First-principles data

Q: What does RPBE on r²SCAN+rVV10 geometries give for one W atom on free-standing monolayer 1H-WSe2 with a vacancy of one W and three of its Se neighbours (cut from the upper face) (remark: not checked against measurements; leaving the opening costs more)?
A: The through-plane migration barrier across the sheet from the deepest site is 1.57 eV.

Q: What does optB88-vdW//rev-vdW-DF2 give for SiH4(ads) → SiH3(ads) + H(ads) on Rh(111) at a Cl precoverage of 7.0 nm⁻² (1.01 nm² cell) (remark: not checked against measurements; an adsorbed state may be short-lived; it may split as it lands)?
A: The ΔEr (each adsorbed species calculated separately) is -0.06 eV.